First-principles data

LAK + Landauer transport gives an interstitial carbon impurity at the 104° asymmetrical (2 -3 5)/(-1 0 -1) boundary in NiSi (MnP prototype) (site no. 76 of 147 in order of increasing energy from a machine-learning potential, 0.79 solutes per nm²) (remark: the same calculation in r2SCAN missed its lab check on pure metals' clean boundaries; may depend on the cell's size; may not be converged) a segregation-induced change in GB specific resistance of 0.16 fΩ m², a RA of 2.17 fΩ m², a 1 − T̄ for electrons incident from the (2 -3 5) grain (T̄ = mean transmission probability) of 54.8 %, a 1 − T̄ for electrons incident from the (-1 0 -1) grain (T̄ = mean transmission probability) of 57.9 % and a specific Landauer conductance (per unit area) of 0.2597 ×10¹⁵ S/m².
LAK + Landauer transport predicts that N at the Σ9 (221)[1-10] symmetric tilt grain boundary in bcc Mo (interstitial solute, areal density 3.36 nm⁻²) (remark: the same calculation in r2SCAN missed its lab check on pure metals' clean boundaries; may not be converged) has a segregation-induced change in GB specific resistance of 0.269 fΩ m², a RA of 1.21 fΩ m², an average electron reflection coefficient of 58.2 % and a specific Landauer conductance (per unit area) of 0.4802 ×10¹⁵ S/m².
LAK + Landauer transport gives the Σ3 (112) symmetric tilt grain boundary about the [1-10] axis in CsCl-type NiAl, with Ag substituting for Al (areal solute density 4.98 atoms/nm²) (remark: the same calculation in r2SCAN missed its lab check on pure metals' clean boundaries; the solute changed the boundary's structure; may not be converged) a segregation-induced change in GB specific resistance of 0.114 fΩ m², a RA of 0.420 fΩ m², an average electron reflection coefficient of 30.5 % and a specific Landauer conductance (per unit area) of 0.7262 ×10¹⁵ S/m².
LAK + Landauer transport gives high-Σ asymmetric grain boundary in fcc Cu (Σ75, 52.2°, planes (3 -4 0)/(2 -11 10)) with interstitial H (site no. 137 of 151 in order of increasing energy from a machine-learning potential, 1.04 solutes per nm²) (remark: the same calculation in r2SCAN missed its lab check on pure metals' clean boundaries) a segregation-induced change in GB specific resistance of 0.030 fΩ m², a RA of 0.231 fΩ m², an average electron reflection coefficient of 21.3 % and a specific Landauer conductance (per unit area) of 0.9183 ×10¹⁵ S/m².